Simulation summary

compound & case & functional & result \\
\hline
first transition state in the aqueous oxidation of the Si-P bond of SiH2(OH)-PH2 (a cluster model of phosphorus-doped silicon) by peracetic acid with HF & 3 further explicit waters, etchant at 1 mol/L, its parts already together, multistep oxidation; at this point: Si-O forms and H transfer & B3LYP-D4/C-PCM & silicon–phosphorus separation along the bond to the leaving group 2.270 Å; magnitude of the imaginary wavenumber 315 cm-1; incipient Si–O bond length 2.070 Å; angle of the bond being formed to the leaving-group bond 88 degrees \\
the intermediate in the aqueous oxidation of the Si-P bond of Si(OH)3-PH2 (a cluster model of phosphorus-doped silicon) by H2O2 & 3 further explicit waters, etchant at 1 mol/L, multistep oxidation; at this point: adduct & B3LYP-D4/C-PCM & silicon–phosphorus separation along the bond to the leaving group 2.302 Å \\